- SbS2 (C2): HSE06+D3(BJ) calculated minimum direct band gap 1.785 eV
- Al1 B5 N6 (P3m1, #156), +1.5% biaxial strain in the (0001) plane: DFT-PBEsol calculated minimum direct band gap 4.777 eV
- As1 P1 Sc2 Se8 (C2, #5): HSE06+D3(BJ) calculated minimum direct band gap 1.222 eV
- TlNbO3 (P4mm): M05-2X calculated minimum direct band gap 5.993 eV
- ordered LiMg0.5Cd0.5Sb (P-4m2, #115): hybrid DFT (HSE06) calculated minimum direct band gap 1.619 eV
- In2 O6 Sn1 Zn1 (R3, #146), +2.4% uniaxial strain along [0001], other dimensions held: v2-sregTM calculated minimum direct band gap 1.486 eV
- brownmillerite Sr2In2O5: DFT (r2SCAN) calculated minimum direct band gap 1.467 eV
- ordered Si0.5Sn0.25Ge0.25 (Cc, #9), +2% uniaxial strain along [001]: hybrid DFT (HSE06) calculated minimum direct band gap 1.084 eV, strain energy 3.873 meV/atom, uniaxial normal stress (compression negative) 2.591 GPa
- rocksalt strontium oxide: DFT (LDA) calculated minimum direct band gap 3.215 eV; vs measured: smallest direct gap 5.79 eV (NaCl type, single crystal, 2 K, direct gap at X point)
- Bi1 Na2 Te4 Y1 (P2/m, #10): mBJ calculated minimum direct band gap 1.977 eV
- SiF4 (silicon tetrafluoride) (I-43m, #217), at 4 GPa: HSE06+D3 calculated minimum direct band gap 11.18 eV
- wurtzite CdSe (P63mc), +1.6% biaxial strain in the (11-20) plane: hybrid DFT (HSE06) calculated minimum direct band gap 1.419 eV; vs measured: unstrained CdSe (hexagonal, P63mc): band gap 1.74 eV